compound & system & method & remark & result \\
\hline
ZnSe & Zn-site Ge, charge +2, no free-carrier scattering, 1e20 defects/cm³ & PBEsol (partly with r2SCAN force constants) + T-matrix and Boltzmann transport & the same calculation in r2SCAN missed its lab check on dopants that give free carriers; the defect's scattering is probably a little low; the change in the bonds probably reaches beyond the atoms calculated & lattice thermal conductivity κL at 200 K 23.1 W/m-K; lattice thermal conductivity κL at 400 K 11.3 W/m-K; lattice thermal conductivity κL at 600 K 7.14 W/m-K \\
surface-bound SiI4 on (210)-oriented HfSi (silicon termination, axial lengths b < c < a) & - & RPBE//rev-vdW-DF2 & the same calculation in rev-vdW-DF2 missed its lab check; an adsorbate has partly split; a pose with a barely broken bond is lower; some starts fell apart, so it may be short-lived & adsorption energy E_ads (negative = bound) -1.34 eV; formation energy relative to HI(g), SiH4(g) and H2(g) -3.66 eV \\